Calculated properties

At the r2SCAN+rVV10 on r2SCAN geometries level, an extra Ni atom in amorphous In2O3 (Fermi level at mid-gap) (remark: not checked against measurements; a learned potential made the glass) shows a ground-state charge state of 3 e.
According to HSE06 on r2SCAN geometries, an extra Cd atom in porous organosilicate glass (SiCOH) with two methyl groups to three Si (Fermi level in the centre of the gap) (remark: not checked against measurements; the glass is a bond-switching model; no lower charge was tried) has a ground-state charge state of 0.00 e.
At the HSE06 on r2SCAN geometries level, Sn on Si's site at the Frank partial of vacancy type in elemental silicon (Si) in Fd3̄m (Burgers vector 1/3⟨111⟩, line along ⟨110⟩, fault plane (111), core structure: 5/7 ring, with every atom fourfold, one defect per 15.4 Å of line) (remark: not checked against measurements) shows a thermodynamically stable defect charge state at the core, midgap Fermi level of 0.00 e and a stable q (bulk site, EF − EV = Eg/2) of 0.00 e.
At the HSE06 on r2SCAN geometries level, Ga on Ge's site at the 90° Shockley partial in germanium (Ge) in Fd3̄m (Burgers vector 1/6⟨112⟩, line along ⟨110⟩, glide plane (111), core structure: glide set, with the single-period reconstruction, one defect per 16.1 Å of line) (remark: not checked against measurements; an electronic state is unsure) shows a thermodynamically stable defect charge state at the core, midgap Fermi level of -1 e and a stable q (bulk site, EF − EV = Eg/2) of -1 e.
At the HSE06 on r2SCAN geometries level, Ta on Si's site at the Si core of the basal 90° Shockley partial in carborundum (SiC) in P6₃mc (4H polytype, Burgers vector 1/3⟨1-100⟩, line along ⟨11-20⟩, glide plane (0001), core structure: glide set, with the single-period reconstruction, one defect per 12.3 Å of line) (remark: not checked against measurements) shows a thermodynamically stable defect charge state at the core, midgap Fermi level of 1 e, a stable q (bulk site, EF − EV = Eg/2) of 1 e, a +1/0 charge-state transition energy at the dislocation core, referenced to the bulk valence band edge of 2.01 eV, a 0/-1 charge-state transition energy at the dislocation core, referenced to the bulk valence band edge of 2.28 eV, a bulk defect level (+1/0) above Ev of 2.51 eV and a bulk defect level (0/-1) above Ev of 3.13 eV.
At the DFT-r2SCAN level, an extra Nb atom in amorphous InGaZnO4 (Fermi level at mid-gap) (remark: not checked against measurements; a learned potential made the glass; the cell was lower at charge +4, which isn't counted) shows a ground-state charge state of 5 e.
According to DD-PBE0 on r2SCAN geometries, interstitially incorporated Ge in amorphous Ta₃N₅ (Fermi level in the centre of the gap) (remark: not checked against measurements; a learned potential made the glass) has a ground-state charge state of 4 e.
According to HSE06 on r2SCAN geometries, the Zn vacancy at the threading mixed (a+c) dislocation in zinc monoxide (ZnO) in P6₃mc (Burgers vector b = 1/3⟨11-23⟩, ξ ∥ [0001], glide plane (11̄00), most stable core structure found, defect spacing of 10.4 Å along the dislocation line) (remark: not checked against measurements) has a thermodynamically stable defect charge state at the core, midgap Fermi level of 0.00 e, a stable q (bulk site, EF − EV = Eg/2) of -2 e, a 0/-2 charge-state transition energy at the dislocation core, referenced to the bulk valence band edge of 1.73 eV, a bulk defect level (0/-1) above Ev of 0.66 eV and a bulk defect level (-1/-2) above Ev of 0.91 eV.
At the HSE06 on r2SCAN geometries level, interstitial O at the threading screw (c-type) dislocation in gallium mononitride (GaN) in P6₃mc (Burgers vector b = [0001], ξ ∥ [0001], most stable core structure found, defect spacing of 10.4 Å along the dislocation line) (remark: not checked against measurements) shows a thermodynamically stable defect charge state at the core, midgap Fermi level of 2 e, a stable q (bulk site, EF − EV = Eg/2) of 0.00 e, a +2/0 charge-state transition energy at the dislocation core, referenced to the bulk valence band edge of 1.72 eV, a 0/-2 charge-state transition energy at the dislocation core, referenced to the bulk valence band edge of 2.96 eV, a bulk defect level (+2/0) above Ev of 1.50 eV and a bulk defect level (0/-2) above Ev of 2.81 eV.
According to HSE06 on r2SCAN geometries, N on As's site at the Ga core of the 30° Shockley partial in gallium monoarsenide (GaAs) in F4̄3m (Burgers vector 1/6⟨112⟩, line along ⟨110⟩, glide plane (111), core structure: glide set, with its core atoms paired along the line, one defect per 16.0 Å of line) (remark: not checked against measurements) has a thermodynamically stable defect charge state at the core, midgap Fermi level of 0.00 e and a stable q (bulk site, EF − EV = Eg/2) of 0.00 e.
According to HSE06 on r2SCAN geometries, C on As's site at the Al core of the 90° Shockley partial in aluminium arsenide (AlAs) in F4̄3m (Burgers vector 1/6⟨112⟩, line along ⟨110⟩, glide plane (111), core structure: glide set, with the double-period reconstruction, one defect per 16.1 Å of line) (remark: not checked against measurements) has a thermodynamically stable defect charge state at the core, midgap Fermi level of 1 e and a stable q (bulk site, EF − EV = Eg/2) of -1 e.
According to DD-PBE0 on r2SCAN geometries, an extra Mg atom in amorphous Zn2SiO4 (Fermi level at mid-gap) (remark: not checked against measurements; a learned potential made the glass) has a ground-state charge state of 2 e.